Calculated properties

crystal, system, theory, remark, result
N on O's site in amorphous InGaZnO4 (cooled at 3 K/ps), "at an O site originally bonded to Ga at 1.82 Å, Zn at 1.91 Å, In at 2.07 Å", DFT-r2SCAN, "a learned potential made the glass; not checked against measurements, and a related check on crystals missed; a single hole may be bound too weakly; one site in one model; in a larger cell the conduction band may take its electrons", effective electron correlation energy (U) 0.85 eV
"methylated amorphous SiO2 (a model of SiOCH), with 2.8 Si-CH3 and 1.4 OH per nm², carrying the product of O-H* + RuCpEt(CO)2 → O-RuEt(CO)2* + CpH", "reaction RuEt(CO)2* + H2 → RuH(CO)2* + C2H6, 1.45 nm² periodic slab model", optB88-vdW//r²SCAN+rVV10, not checked against measurements; one patch of a glass that a learned potential made; the adsorbed molecule has a nearly broken bond; the slab may have a lower form, energy barrier with respect to the adsorbed state 0.05 eV